Computed values

| formula | case | theory | remark | result |
|---|---|---|---|---|
| Al₀.₆₇Sc₀.₃₃N in the NaCl (B1) structure containing 4.17% lutetium on the metal sites | stress-free, one quasi-random Al30Sc16Lu2N48 cell | PBEsol | not checked against measurements | a-axis length 4.245 Å |
| zinc blende Al₀.₈₃Sc₀.₁₇N doped with 12.5% La on the cation sites | stress-free, one quasi-random Al34Sc8La6N48 cell | PBEsol | not checked against measurements | a-axis length 4.591 Å |
| anatase TiO₂ co-doped with 2 Y and 1 W on Ti sites per 8 formula units | lowest arrangement found, stress-free, space group P1, the ideal anatase cell's axes a ≤ b | LDA | not checked against measurements; the anatase cell is partly reconstructed | unit-cell dimension a 3.692 Å; b 3.793 Å; lattice parameter c 10.502 Å; cell volume per formula unit 36.14 Å³; maximum lattice angle deviation from 90° 10.2 ° |
| rocksalt MgO with 2 Mg replaced by Be in a supercell of 16 formula units | one quasi-random cell, (111) film clamped to the lattice of NbN, space group P1, pseudocubic axes a ≤ b ≤ c | LDA | not checked against measurements | unit-cell dimension a 4.250 Å; b 4.256 Å; lattice parameter c 4.291 Å; cell volume per formula unit 19.34 Å³; maximum lattice angle deviation from 90° 3.4 ° |
| Ti-alloyed polar Pca2₁ HfO₂ with Ti on 12.5% of cation sites | (001) film at 0% biaxial strain, one quasi-random Hf28Ti4O64 cell | r2SCAN | not checked against measurements | a-axis length 5.239 Å; lattice parameter b 4.990 Å; lattice constant c 5.035 Å |
| AlN in the NaCl (B1) structure containing 8.33% neodymium on the metal sites | stress-free, one quasi-random Al44Nd4N48 cell | LDA | not checked against measurements | a-axis length 4.155 Å |
| layered hexagonal (held flat) AlN with Gd on 16.7% of the cation sites | clamped to the wurtzite phase's (0001) plane at -2% biaxial strain, one quasi-random Al40Gd8N48 cell | r2SCAN | not checked against measurements | a-axis length 3.168 Å; lattice constant c 5.298 Å |
| HfO₂ (polar orthorhombic, No. 29) doped with Y and Ta on 6.25% and 6.25% of the cation sites respectively | (001) film at 0% biaxial strain, one quasi-random Hf28Y2Ta2O64 cell | r2SCAN | not checked against measurements | a-axis length 5.255 Å; lattice parameter b 5.042 Å; lattice constant c 5.071 Å |